Computed values

| Crystal | System | Functional | Remark | Initial-state O 1s core-level shift (CLS) from the mean O binding energy in the defect-free film [eV] |
|---|---|---|---|---|
| a-InGaZnO$_4$ at a low density of 5.24 g/cm³ | O atom (neighbours Zn at 1.91 Å (which has 4 O), Zn at 1.97 Å (4 O), In at 2.11 Å (6 O)), quenched, defect-free, sample ID 3 | r2SCAN | not checked against measurements; a learned potential made the glass | -0.50 |